Calculated properties

We ran r²SCAN+rVV10 on BiPh3 adsorbed on hydroxylated α-Al2O3(0001), with 15.3 bridging OH per nm² (coverage 0.73 per nm², intact) and found that its deformation energy of the surface is 0.04 eV, its deformation energy of the adsorbate is 0.06 eV, its interaction energy of the deformed adsorbate and surface is -1.18 eV and its nonlocal dispersion term of the adsorption energy is -0.78 eV.

We ran PBE0-D3(BJ) on r²SCAN+rVV10 geometries on the reaction Ge-S + H2O → Ge-OH + H-S of one molecule with one Ge-S bond in amorphous GeS2 network (at one 2.22 Å bond picked as typical, with the attacked Ge bonded to 4 S, and the leaving S to 2 Ge at an angle of 100° to the bond) (remark: not checked against measurements; a learned potential made the glass) and found that its energy of the molecule beside the bond before it reacts (relative to the free gas and the empty glass) is -0.28 eV.

When the reaction O-H* + SiMe3(NMe2) + NH3 → O-SiMe3* + HNMe2 + NH3 (first ligand exchange) on α-cristobalite SiO2(101) with single silanols (one OH per surface Si) at 4.9 per nm² (1.63 nm² cell) is calculated with ωB97M-V//r²SCAN+rVV10 with a CCSD(T) cluster correction (remark: r2SCAN+rVV10 missed its lab check on barriers; the saddle covers only part of the step), the activation barrier (from the adsorbed state) is 0.79 eV, the transition-state energy (relative to the separated reactants) is -0.75 eV, the reverse barrier (from the adsorbed products) is 1.37 eV and the overall barrier (largest rise from any state to a later one, desorption included) is 1.19 eV.

We ran r2SCAN on C on O's site in a stack of amorphous SiO2 between Mo(110) electrodes with 1.8 more O per nm² (9.0 Å from the electrode's outer plane at interface 1, in the amorphous SiO2, at a site bonded to 2 Si, 8.9×10¹³ per cm²) (remark: one site in one model; includes a wider rearrangement of the stack; not checked against measurements) and found that its formation energy at the electrode's Fermi level (against graphite and O2 molecules) is 7.98 eV.

We ran r²SCAN with spin–orbit coupling + Boltzmann transport with a constant relaxation time on tetragonal AlNi4Zr5 in P4/m, tetragonal (r2SCAN structure) (remark: the same calculation in r2SCAN missed its lab check on Hall coefficients for a constant mean free path) and found that its ordinary weak-field Hall coefficient at 295 K (negative if electron-like) (field along a) is 2.91 ×10⁻¹⁰ m³/C, its ordinary weak-field Hall coefficient at 295 K (negative if electron-like) (field along c) is 3.94 ×10⁻¹⁰ m³/C and its ordinary weak-field Hall coefficient at 295 K (negative if electron-like) (averaged over directions) is 3.25 ×10⁻¹⁰ m³/C.

We ran r²SCAN molecular dynamics on one impact of a neutral 4 eV Xe atom on bare Pt(111) surface (incident at 45° from the normal, on a line that passes 1.71 Å from Pt at the top and 0.47 Å from Pt at the top, slab at 0 K, depths below the host's highest atom, negative above it) (remark: one trajectory, not a mean) and found that its kinetic energy of the slab (at 142.2 fs) is 0.25 eV, its kinetic energy of the slab (at 172.2 fs) is 0.65 eV, its kinetic energy of the slab (at 244.2 fs) is 0.44 eV, its kinetic energy of the slab (at 304.2 fs) is 0.52 eV, its kinetic energy of the slab (at 364.2 fs) is 0.68 eV and its kinetic energy of the slab (at 430.2 fs) is 0.53 eV.

When a 4-atom Rh nanocluster on a single-layer 1T-SnS2 nanosheet (unreacted with the surface) is calculated with r²SCAN+rVV10 (remark: this method missed its lab check; rests on an intact structure that is metastable against reacting with the surface; the flat form isn't level), the energy of the heaped or upright form less the flat-lying form is 1.33 eV.

When a single WS2 layer (BcB) between a lower MoS2 layer (AbA) and an upper MoS2 layer (CaC) (sites lettered from the bottom, anions in capitals, strained to a common lattice) is calculated with HSE06-D3(BJ) on r²SCAN+rVV10 geometries (remark: not checked against measurements), the electrostatic potential step (vacuum above minus below) is -99.0 mV and the out-of-plane 2D polarization (positive upward) is -0.877 pC/m.

When anatase-phase TiO2 with 2 Bi substituted for Ti and 1 O atom removed in a cell of 8 formula units (lowest arrangement found, stress-free, space group P-1, the ideal anatase cell's axes a ≤ b) is calculated with LDA (remark: the same calculation in PBEsol on the r2SCAN+rVV10 structure missed its lab check; the anatase cell is probably only metastable), the optical permittivity along a is 5.84, the optical permittivity along b is 6.45 and the optical permittivity along c is 6.09.

When the Sc–In pair (neutral atoms, isolated) (lowest electronic state found, relative to the separate atoms) is calculated with scalar-relativistic LDA (remark: not checked against measurements), the interaction energy (2.2 Å apart) is -0.253 eV, the interaction energy (2.4 Å apart) is -1.357 eV and the interaction energy (2.6 Å apart) is -1.836 eV.

We ran ωB97M-V//ωB97X-D3(BJ) on the gas-phase ion-pair formation e⁻ + NMe2Pr → nPr⁺ (rearranged) + NMe2⁻ + e⁻ (parent molecule: N,N-dimethylpropylamine) (remark: not checked against measurements) and found that its thermochemical threshold energy at 0 K is 9.89 eV.

When the acid dissociation [VO(C2HO4)(OH)(H2O)2]⁺ ⇌ [VO(C2O4)(OH)(H2O)2] + H⁺ in water (ligand, in any protonation state: oxalate) is calculated with ωB97M-V/SMD//B3LYP-D4 with no outer waters and a literature proton hydration energy (remark: this method missed its lab check; the method's mean absolute error on like measurements is 4.1 log units), the pKa at 25 °C is -11.9 and the standard Gibbs energy of reaction at 25 °C is -67.6 kJ/mol.